MgB2Cl8 (No. 164), on the lattice of MgB2Br8 by PBEsol+D3 (remark: doubtful) => effective mass of electrons 0.68 mₑ
Ba2SnRuO6 (No. 225) by DFT-PBEsol => V/N 13 A^3/atom
cubic RbPbBr3, at 6 GPa by DFT-PBE => unit-cell edge length a 5.597 Å, mass per unit volume 5.041 g/cc, avg. NN distance rNN 3.030 Å, minimum first-shell coordination distance d_min of Rb 3.958 Å, longest Rb–neighbour distance in the first coordination sphere 3.958 Å, relative volume variation -18.18 %
RhCu3 (No. 65) by PET-OMat-S (machine-learned potential) => polycrystalline shear modulus in the Voigt-Reuss-Hill approximation 55.77 GPa, E_Hill 150.7 GPa, Voigt-Reuss-Hill Poisson ratio ν_VRH 0.351, polycrystalline P-wave velocity 4.993 km s⁻¹, transverse acoustic velocity vT in polycrystalline form 2.393 km s⁻¹, ΘD (elastic) 345.1 K